- Co8Fe3Ru3Ni2 (space group Fmm2): SOGGA (remark: doubtful: it includes the strain energy of another functional's geometry) energy of mixing from Co4Fe3Ni and Co4Ru3Ni in the P-4m2 structure 26.29 meV/atom